Compound & Space group & Case & Functional & Result & measured \\
\hline
Mo5Sc4C9 & #187 & spin-orbit: if heavy & isotropic Eliashberg theory in r2SCAN & superconducting temperature by isotropic Eliashberg theory 38.4 K & - \\
Nb3Ti & #71 & - & isotropic Eliashberg theory in PBEsol & superconducting temperature by isotropic Eliashberg theory 17.0 K & Ti0.25Nb0.75 (alloy, Im-3m): superconducting temperature = 9.93 K (magnetic) \\
BeMg4B7 & #187 & spin-orbit: if heavy & isotropic Eliashberg theory in r2SCAN & superconducting temperature by isotropic Eliashberg theory 21.1 K & - \\
Nb8Ta4ZrHf2 & #87 & spin-orbit: if heavy & Eliashberg theory (on r2SCAN's linear response, with PBEsol's spin-orbit correction) & superconducting temperature by isotropic Eliashberg theory 13.7 K; superconducting temperature by anisotropic Eliashberg theory in r2SCAN, with any correction for spin-orbit coupling 14.2 K; electron-phonon coupling λ 1.34; logarithmic mean energy of the phonons that couple in r2SCAN, with any correction for spin-orbit coupling 12.3 meV; Sommerfeld coefficient γ in r2SCAN, with any correction for spin-orbit coupling 113.57 mJ/(mol K²); London penetration depth without defects in r2SCAN, with any correction for spin-orbit coupling 82 nm & - \\
Y3CaC6 & #161 & spin-orbit: if heavy & isotropic Eliashberg theory in r2SCAN & superconducting temperature by isotropic Eliashberg theory 27.5 K & - \\
ThRuAsO & P4/nmm & - & isotropic Eliashberg theory in PBEsol & superconducting temperature by isotropic Eliashberg theory 8.7 K & - \\
LiPd3H4 & Pbam & - & isotropic Eliashberg theory in r2SCAN & superconducting temperature by isotropic Eliashberg theory 0.5 K & - \\
GaSc3N & #221 & - & isotropic Eliashberg theory in r2SCAN & superconducting temperature by isotropic Eliashberg theory 0.0 K & - \\
Ir2Rh3Sr2B4 & #69 & spin-orbit: if heavy & Eliashberg theory (on r2SCAN's linear response, with PBEsol's spin-orbit correction) & superconducting temperature by isotropic Eliashberg theory 10.6 K; superconducting temperature by anisotropic Eliashberg theory in r2SCAN, with any correction for spin-orbit coupling 14.4 K; electron-phonon coupling λ 0.82; logarithmic mean energy of the phonons that couple in r2SCAN, with any correction for spin-orbit coupling 25.4 meV; Sommerfeld coefficient γ in r2SCAN, with any correction for spin-orbit coupling 20.92 mJ/(mol K²); London penetration depth without defects in r2SCAN, with any correction for spin-orbit coupling 88 nm & - \\
Tb4Sc3Se7 & R-3m & - & isotropic Eliashberg theory in r2SCAN & superconducting temperature by isotropic Eliashberg theory 6.6 K & - \\
In3O & #164 & - & isotropic Eliashberg theory in r2SCAN & superconducting temperature by isotropic Eliashberg theory 2.9 K & - \\
Hf3ScN4 & #166 & - & isotropic Eliashberg theory in r2SCAN & superconducting temperature by isotropic Eliashberg theory 8.4 K & - \\
PdLaSi3 & #107 & spin-orbit: if heavy & isotropic Eliashberg theory in r2SCAN & superconducting temperature by isotropic Eliashberg theory 0.5 K & superconducting temperature = 2.6 K (BaNiSn3 type) \\
Pt2PmB2C & #123 & - & isotropic Eliashberg theory in r2SCAN & superconducting temperature by isotropic Eliashberg theory 12.5 K & - \\
CaNbN2 & R-3m & - & isotropic Eliashberg theory in PBEsol & superconducting temperature by isotropic Eliashberg theory 19.3 K & - \\
V3Ti2C5 & #12 & - & isotropic Eliashberg theory in r2SCAN & superconducting temperature by isotropic Eliashberg theory 6.3 K & - \\